Simulation summary

CaSc₂Au₃ in P4/mmm by SevenNet-l3i5 (machine-learned potential) => lowest zone-center optical phonon frequency (negative if imaginary) 39.19 1/cm
LaCu₄In in F4̄3m, +1% (001) biaxial strain by DFT (r2SCAN) => lowest zone-center optical phonon frequency (negative if imaginary) 98.22 1/cm
SnZn₄Se₅ in I4̄m2 by DFT (PBEsol) (remark: doubtful: two programs disagree under PBEsol) => lowest zone-center optical phonon frequency (negative if imaginary) -26.59 1/cm
HfNiCuIn in F-43m, -3% biaxial strain in the (001) plane by PET-OMat-S (machine-learned potential) => lowest zone-center optical phonon frequency (negative if imaginary) 129.3 1/cm
Ag2CdI4 in P-42m by DFT (r2SCAN) => lowest zone-center optical phonon frequency (negative if imaginary) 24.97 1/cm, relative permittivity ε_r (electronic contribution, averaged over directions) 4.324, polarization-averaged long-wavelength refractive index 2.079, birefringence Δn (n_e − n_o) 0.008
Se₂F in C2/m by r2SCAN+D3(BJ) => lowest zone-center optical phonon frequency (negative if imaginary) 31.77 1/cm
Ga₃Al₂P₂N₃ in R3m by DFT (PBEsol) => lowest zone-center optical phonon frequency (negative if imaginary) 61.47 1/cm
ordered LiAlS₀.₅Se₁.₅ in C2 by hybrid DFT (HSE06) => lowest zone-center optical phonon frequency (negative if imaginary) 87.33 1/cm
ε-Cu₃Sn in Pmmn, -1.2% (010) biaxial strain by DFT (r2SCAN) => lowest zone-center optical phonon frequency (negative if imaginary) 95.51 1/cm
ordered ScTe₀.₅Se₀.₅ in P6̄m2 by DFT-LDA => lowest zone-center optical phonon frequency (negative if imaginary) 141.8 1/cm
Mo₂Co in I4/mcm by EAM (force field) => lowest zone-center optical phonon frequency (negative if imaginary) 148.5 1/cm
In₄N₃As in Pm by GFN1-xTB (tight binding) => lowest zone-center optical phonon frequency (negative if imaginary) 18.18 1/cm
CuNCO in Cmcm by HSE06+D3(BJ) => lowest zone-center optical phonon frequency (negative if imaginary) -69.00 1/cm
TiMn₂Ga in Fm3̄m, lattice parameters set to WMn₂Ga values by DFT (PBEsol) => lowest zone-center optical phonon frequency (negative if imaginary) 220.1 1/cm
IrPtCu₂ in P4mm by PET-OMat-S (machine-learned potential) => lowest zone-center optical phonon frequency (negative if imaginary) 103.7 1/cm
WPtCu in P4/nmm, -1% (110) biaxial strain by MACE-MPA-0 (machine-learned potential) => lowest zone-center optical phonon frequency (negative if imaginary) 40.81 1/cm
CsK₄CuO₂Se in P4/mmm by MACE-MPA-0 (machine-learned potential) => lowest zone-center optical phonon frequency (negative if imaginary) 41.12 1/cm
ZrAuAl in P6₃/mmc, uniaxial ε_[112̄0] = +3%, ε_⊥ = 0 by PET-OMAD-S (machine-learned potential) => lowest zone-center optical phonon frequency (negative if imaginary) -51.72 1/cm
Ba₂MnZn₂As₂O₂ in I4/mmm by DFT (PBEsol) => lowest zone-center optical phonon frequency (negative if imaginary) 62.37 1/cm
KMgPCl6 in P312, +1.2% biaxial strain in the (10-10) plane by DFT (PBEsol) => lowest zone-center optical phonon frequency (negative if imaginary) 56.46 1/cm, relative permittivity ε_r (electronic contribution, averaged over directions) 3.229, polarization-averaged long-wavelength refractive index 1.797
YScAu₂Ga₂ in P3̄m1 by DFT (PBEsol) => lowest zone-center optical phonon frequency (negative if imaginary) 31.69 1/cm
TiPdS2 in P-6m2 by DFT (PBEsol) => lowest zone-center optical phonon frequency (negative if imaginary) 89.39 1/cm
chalcopyrite AgAlS₂, at 1.5 GPa by DFT (PBEsol) => lowest zone-center optical phonon frequency (negative if imaginary) 29.72 1/cm, relative permittivity ε_r (electronic contribution, averaged over directions) 6.176, polarization-averaged long-wavelength refractive index 2.485, birefringence Δn (n_e − n_o) -0.074; vs observed: AgAlS2 (chalcopyrite, I-42d) at ambient pressure: refractive index = 2.3
ordered In₀.₇₅Al₀.₂₅P in I4̄2m, -2.4% (100) biaxial strain by DFT (PBEsol) => lowest zone-center optical phonon frequency (negative if imaginary) 68.48 1/cm
ordered AlSCl₀.₅Br₀.₅ in Cm, +2.4% (010) biaxial strain by HSE06+D3 => lowest zone-center optical phonon frequency (negative if imaginary) 49.06 1/cm
Pd₇Zn in I4/mmm by DFT (r2SCAN) => lowest zone-center optical phonon frequency (negative if imaginary) 94.86 1/cm
Y₂Ir₃Ga in R3̄m by DFT (PBEsol) => lowest zone-center optical phonon frequency (negative if imaginary) 55.33 1/cm, phonon-induced electrical resistivity parallel to the basal plane at 300 K 49.50 micro-ohm cm, phonon contribution to the c-axis resistivity at 300 K 21.73 micro-ohm cm, electron-phonon coupling constant λ 0.455, electron mean free path at 300 K 4.626 nm
Ti₂PdSb₃ in P4̄m2 by hybrid DFT (HSE06) => lowest zone-center optical phonon frequency (negative if imaginary) 51.50 1/cm
K2HOCl in P21/m by DFT (PBEsol) => lowest zone-center optical phonon frequency (negative if imaginary) 57.38 1/cm, relative permittivity ε_r (electronic contribution, averaged over directions) 2.429, polarization-averaged long-wavelength refractive index 1.558
ordered Ga₀.₂₅Al₀.₇₅P₀.₅As₀.₅ in Amm2 by DFT (r2SCAN) => lowest zone-center optical phonon frequency (negative if imaginary) 81.69 1/cm, directionally averaged lattice thermal conductivity κ_L at 300 K 43.87 W m-1 K-1, average lattice thermal conductivity of the isotopically pure crystal at 300 K 44.62 W m-1 K-1
B8 BaO, -2% (112̄0) biaxial strain by DFT (r2SCAN) => lowest zone-center optical phonon frequency (negative if imaginary) 83.64 1/cm
Ca₂PdNiZn in Imm2 by HSE12s => lowest zone-center optical phonon frequency (negative if imaginary) 102.4 1/cm